Computed values

When YNiGa3 (space group I-4m2) is calculated with r2SCAN, the reflectance trough wavelength is 630 nm and the reflectivity at the dip is 45 %.
We ran r2SCAN on intermetallic CaScAgIn (space group F$\bar{4}$3m) and found that its reflectance trough wavelength is 400 nm and its reflectivity at the dip is 39 %.